AlN, substitutional As impurity at the Al site (As(Al)), charge -1, spin 1/2, about Cs symmetry, nucleus: As with 2 N at 1.95 Å, part of the defect and with the most spin by HSE (remark: this charge is never the stable one; the isotropic part lacks core polarization; in a test radical the isotropic part was over 25% off the all-electron value) => isotropic ⁷⁵As hyperfine coupling a 148 MHz, axial ⁷⁵As hyperfine coupling b (A∥ = a + 2b) 201 MHz